When oxygen-site nitrogen neighboring indium-site germanium in c-indium oxide is calculated with r²SCAN, the ε(0/3+) − E_v is 0.75 eV. We ran r2SCAN+rVV10 on Sb2P4O13 (C2/c) and found that its depth of the monolayer valence band maximum below the vacuum level is 7.42 eV, its χ (monolayer) is 2.03 eV, its layer thickness between outermost atomic planes is 4.68 angstrom, its interlayer d-spacing of the bulk is 6.41 angstrom and its minimum interlayer atom–atom distance is 2.86 angstrom. When the (010) surface of Ba2YCu5S6 (C2/m) (ending in Ba2YCu5S6 over Ba2YCu5S6, from the bulk band edges) is calculated with r²SCAN, the IP is 4.00 eV. When magnesium-site lithium in BeMgO2 (Pna2_1, orthorhombic) (in the growth environment that most promotes this defect) is calculated with r2SCAN with HSE06 band edges (remark: further charges may be stable), the ΔE_f(q = +1) with the Fermi energy at the VBM is 1.50 eV, the ΔE_f(q = 0) with the Fermi energy at the VBM is 0.69 eV and the ΔE_f(q = -1) with the Fermi energy at the VBM is 2.54 eV. When zinc-site aluminum in ZnY2Se4 (Fd-3m, cubic) (in the growth environment that most promotes this defect) is calculated with r2SCAN+rVV10 with HSE06 band edges (remark: Its formation energy is below zero at every Fermi level, so either the crystal takes up this defect in bulk, or a competing phase that would limit it isn't listed), the ΔE_f(q = +1) with the Fermi energy at the VBM is -1.45 eV and the ΔE_f(q = 0) with the Fermi energy at the VBM is -0.41 eV. We ran r2SCAN with HSE06 band edges on bismuth-site lead in Aurivillius-phase W2Bi2O9 (Pbcn, orthorhombic) and found that its ZPL energy for electron capture by the 0 charge state is 2.56 eV, its Franck–Condon relaxation energy on electron trapping by the 0 charge state is 0.88 eV, its average phonon energy ⟨ħω⟩ for electron trapping at a defect of charge 0 is 61 meV, its Huang–Rhys factor (lower bound) for electron capture in the 0 charge state is 14.5, its classical barrier for nonradiative electron capture in the 0 charge state is 0.81 eV and its PL band maximum ħω_max for radiative capture of a CBM electron in charge state 0 is 1.68 eV. When gallium-site silicon in Ga2CuAgTe2Se2 (C2, monoclinic) (at (0, 0.51, 0) on Wyckoff site 2a, growth optimized to form this defect) is calculated with r2SCAN+rVV10 with HSE06 band edges, the energy of defect formation with the Fermi level at the gap centre is 0.57 eV. We ran r2SCAN with HSE06 band edges on zinc-site manganese in Ga3ZnON3 (P1, triclinic) (1a site at (0.49, 0.5, 0.5)) and found that its ε(+/2+) − E_v is 0.67 eV, its E_c − ε(+/2+) is 1.94 eV, its ε(0/+) − E_v is 1.38 eV and its E_c − ε(0/+) is 1.23 eV. When YICl (C2/m, monoclinic) is calculated with HSE, the calculated monolayer energy gap is 1.11 eV. When the boron vacancy in stillwellite-type barium borophosphate is calculated with r2SCAN with HSE06 band edges, the ZPL energy for electron capture by the -2 charge state is 4.41 eV, the Franck–Condon relaxation energy on electron trapping by the -2 charge state is 1.34 eV, the average phonon energy ⟨ħω⟩ for electron trapping at a defect of charge -2 is 96 meV, the classical barrier for nonradiative electron capture in the -2 charge state is 1.77 eV, the PL band maximum ħω_max for radiative capture of a CBM electron in charge state -2 is 3.08 eV and the luminescence band width at 300 K for capture of an electron by the defect with charge -2 is 0.86 eV. When aluminum on the yttrium site in YAP (yttrium orthoaluminate) is calculated with r2SCAN with HSE06 band edges, the zero-phonon transition energy for hole capture by the q = -1 defect is 6.16 eV, the relaxation energy for hole capture in charge state -1 is 1.75 eV, the mean phonon energy ħω for hole capture at q = -1 is 57 meV, the lower-bound Huang-Rhys factor for capture of a hole by the defect with charge -1 is 30.9, the classical barrier ΔE_b for non-radiative hole capture in the -1 charge state is 2.77 eV and the luminescence peak if a centre of charge -1 captures a hole radiatively is 4.41 eV. We ran r²SCAN on PtCaGe2(010) (Cmcm, orthorhombic) (outermost layer CaGe2, subsurface 2 Pt) and found that its change in distance of the outermost Ge atoms from the slab midplane on relaxation is -0.15 angstrom and its change in distance of the outermost Ca atoms from the slab midplane on relaxation is 0.00 angstrom.